Computed values

At the LAK on r²SCAN geometries level, an O atom (bonded to 3 In and 1 Zn; 3.40 Å from the defect) at an O vacancy holding one H (charge -1; as H on metal; the missing O was bonded to 3 In and 1 Ga; nearest metals Ga at 1.6 Å, In at 1.8 Å, In at 2.3 Å, In at 2.7 Å and In at 3.4 Å) in amorphous multicomponent oxide with In, Ga and Zn cations in a mole ratio of 3:1:1 (remark: such values missed their lab check; a learned potential made the glass; metals trap two of the electrons, and in HSE06 such forms are almost never as stable as charge +1) shows a C_Q (e²qQ/h) of ¹⁷O of -3.06 MHz.
At the r2SCAN level, an O atom (bonded to 2 In and 1 Ga; 3.80 Å from the defect) at an O vacancy holding one H (charge +1; as H on metal; the missing O was bonded to 2 In and 2 Ga; nearest metals Ga at 2.1 Å, In at 2.2 Å, Ga at 2.4 Å, In at 2.9 Å and In at 3.4 Å) in a-InGaO (In:Ga = 1:1) (remark: such values missed their lab check; a learned potential made the glass; the structure isn't a minimum in HSE06) shows a C_Q (e²qQ/h) of ¹⁷O of 5.61 MHz and a η_Q of 0.23.
At the r²SCAN with semicore states level, an O atom (bonded to 3 In at 2.08 to 2.15 Å) in amorphous In2O3 (defect-free, quenched sample 6) (remark: such values missed their lab check; a learned potential made the glass) shows a C_Q (e²qQ/h) of ¹⁷O of 3.84 MHz.
At the r2SCAN level, an O atom (bonded to 2 Ga and 1 Zn; 3.82 Å from the defect) at interstitial H (charge +1; as a hydroxyl; nearest metals Ga at 2.5 Å, Ga at 2.5 Å, Ga at 2.8 Å, Zn at 3.1 Å and Zn at 3.3 Å) in a-GaZnO (Ga:Zn = 5:1) (remark: such values missed their lab check; a learned potential made the glass) shows a C_Q (e²qQ/h) of ¹⁷O of 3.67 MHz and a η_Q of 0.65.
At the HSE06 on r²SCAN geometries level, an O atom (bonded to 1 In and 3 Zn; 3.58 Å from the defect) at an O vacancy with one H 3.7 Å away (charge +1; as H on metal; the missing O was bonded to 3 In and 2 Zn; the metals nearest to the vacant site are Zn at 2.2 Å, In at 2.2 Å, In at 2.3 Å, In at 2.5 Å and Zn at 2.5 Å) in amorphous multicomponent oxide with In, Ga and Zn cations in a mole ratio of 2:1:3 (remark: such values missed their lab check; a learned potential made the glass) shows a C_Q (e²qQ/h) of ¹⁷O of 3.18 MHz.
At the r²SCAN with semicore states level, an O atom (bonded to 3 Ga at 1.85 to 1.94 Å) in amorphous multicomponent oxide with In, Ga and Zn cations in a mole ratio of 2:3:1 (defect-free, quenched sample 8) (remark: such values missed their lab check; a learned potential made the glass) shows a C_Q (e²qQ/h) of ¹⁷O of 4.08 MHz.
At the LAK on r²SCAN geometries level, an O atom (bonded to 2 Ga and 1 Zn; 3.17 Å from the defect) at an O vacancy (charge +2; the missing O was bonded to 3 Ga; nearest metals Ga at 2.0 Å, Ga at 2.5 Å, Ga at 3.1 Å, Ga at 3.5 Å and Ga at 3.5 Å) in a-GaZnO (Ga:Zn = 2:1) (remark: such values missed their lab check; a learned potential made the glass) shows a C_Q (e²qQ/h) of ¹⁷O of 4.96 MHz.
At the r2SCAN level, an O atom (bonded to 4 In; to 3 In without the defect; 3.82 Å from the defect) at interstitial H (charge -1; as a hydroxyl; nearest metals Zn at 2.6 Å, Zn at 2.6 Å, In at 2.7 Å, In at 2.7 Å and Zn at 3.0 Å) in amorphous In-Zn oxide (In:Zn = 1:1) (remark: such values missed their lab check; a learned potential made the glass; it may ionize in a larger cell; metals trap two of the electrons, and in HSE06 such forms are almost never as stable as charge +1; includes a lasting rearrangement of the glass) shows a C_Q (e²qQ/h) of ¹⁷O of 4.16 MHz and a η_Q of 0.21.
At the LAK on r²SCAN geometries level, an O atom (bonded to 1 Ga and 2 Zn; to 2 Ga and 2 Zn without the defect; 2.65 Å from the defect) at an O vacancy (charge +2; the missing O was bonded to 2 Ga and 1 Zn; nearest metals Ga at 1.9 Å, Zn at 2.3 Å, Ga at 2.6 Å, Zn at 3.2 Å and Zn at 3.2 Å) in amorphous In-Ga-Zn oxide (In:Ga:Zn = 1:2:1) (remark: such values missed their lab check; a learned potential made the glass; the sign means little, as η is near 1) shows a C_Q (e²qQ/h) of ¹⁷O of -4.18 MHz.
At the LAK on r²SCAN geometries level, an O atom (bonded to 4 Zn; 3.53 Å from the defect) at an O vacancy holding one H (charge -1; as H on metal; the missing O was bonded to 1 Ga and 2 Zn; nearest metals Ga at 1.6 Å, Zn at 1.7 Å, Zn at 2.3 Å, Zn at 3.1 Å and Zn at 3.2 Å) in amorphous multicomponent oxide with In, Ga and Zn cations in a mole ratio of 1:1:4 (remark: such values missed their lab check; a learned potential made the glass; metals trap two of the electrons, and in HSE06 such forms are almost never as stable as charge +1) shows a C_Q (e²qQ/h) of ¹⁷O of 0.63 MHz.
At the LAK on r²SCAN geometries level, an O atom (bonded to 3 Ga at 1.82 to 1.98 Å) in amorphous multicomponent oxide with In, Ga and Zn cations in a mole ratio of 1:4:1 (defect-free, quenched sample 3) (remark: such values missed their lab check; a learned potential made the glass) shows a C_Q (e²qQ/h) of ¹⁷O of 4.67 MHz.
According to HSE06 on r²SCAN geometries, an O atom (bonded to 4 In; 3.95 Å from the defect) at interstitial H (charge -1; as H on metal; nearest metals In at 1.8 Å, Zn at 2.7 Å, In at 2.9 Å, In at 3.3 Å and Ga at 3.3 Å) in amorphous multicomponent oxide with In, Ga and Zn cations in a mole ratio of 10:1:1 (remark: such values missed their lab check; a learned potential made the glass; the structure isn't a minimum in HSE06; usually not the lowest form at this charge) has a C_Q (e²qQ/h) of ¹⁷O of -1.38 MHz.